[DFT-r2SCAN] Sc-Cu-Sn compound ScCuSn (F-43m): volume = 19.8 Å³/atom
[r2SCAN+U] brownmillerite-type Sr2Fe2O5 (Ima2): energy of formation = -2.42 eV/atom; vs experimental value: formation enthalpy -509.6 kcal/mol (298 K)
[DFT-r2SCAN] simple cubic BaBiO3 (remark: the crystal is unstable): energy to give off O2 = 1.71 eV per molecule
[DFT-r2SCAN] scandium nickel silicide ScNiSi (P-62m): energy of formation = -0.84 eV/atom
[DFT-r2SCAN] platinum gold zirconium oxide PtAu2ZrO5 (Pm): energy of formation = -1.40 eV/atom
[DFT-r2SCAN] titanium iron cobalt silicide Ti2Fe3Co4Si3 (P-3m1): volume = 11.3 Å³/atom
[DFT-r2SCAN] sodium iron aluminum hydride NaFeAlH6 (P312): energy to give off H2 = 0.28 eV per molecule, mass that the first step gives off as H2 = 3.60 %
[DFT-r2SCAN] Ta-W-Fe compound Ta4WFe (P4/mmm): net moment = 0.00 μB/atom
[r2SCAN+rVV10] VCu3P2 (P-4m2): energy of formation = -0.26 eV/atom
[DFT-r2SCAN] Sc3Co3RuPd2In3 (Imm2): net moment = 0.00 μB/atom
[r2SCAN+rVV10] MgGeAs2 (P41212): calculated band gap = 1.03 eV
[DFT-r2SCAN] dysprosium magnesium sulfide Dy2MgS4 (Cmc21): density = 5.25 g/cm³, energy above competing phases = 18 meV/atom; vs experimental value: density 5.26 g/cm³ (MnY2S4 type, X-ray)
[DFT-r2SCAN] aluminum tungsten oxide Al2WO6 (P42/mnm), spin-unpolarized: energy of formation = -2.85 eV/atom
[r2SCAN+rVV10] Ti3Te7 (P21/m): density = 5.93 g/cm³, energy above competing phases = 38 meV/atom, cohesive energy = 3.94 eV/atom, states at Fermi level = 0.42 per eV per atom
[DFT-r2SCAN] yttrium magnesium oxide Y2MgO4 (Cmc21): calculated least direct gap = 3.98 eV
[DFT-r2SCAN] scandium manganese carbide Sc3MnC4 (Immm): calculated band gap = 0.00 eV